Calculated properties

formula & case & method & remark & isotropic hyperfine constant a(²⁹Si) [MHz] & b(²⁹Si) (A∥ = a + 2b) [MHz] \\
\hline
diamond cubic silicon & Au$_{\mathrm{Si}}$, charge 0, spin 1/2, about C1 symmetry, nucleus: Si with 3 Si at 2.33 to 2.36 Å and 1 Au at 2.44 Å, with the most spin & r2SCAN on HSE06 geometries & not the lowest state that a search found; the ground state is unsure; the isotropic part lacks core polarization & -101 & -24.8 \\